{"compound": "GaAs (F-43m) with Cl on 3.12% of the As sites (6.9×10²⁰ cm⁻³)", "system": "periodic array of neutral dopants, at the undoped r2SCAN lattice, second-lowest competing form, site symmetry -43m", "method": "DFT-r2SCAN", "remark": "not checked against measurements", "energy relative to the preferred form with site symmetry mm2 [eV]": 0.53, "mean nearest-neighbor distance of Cl [Å]": 2.649, "displacement of Cl from the lattice site [Å]": 0.00}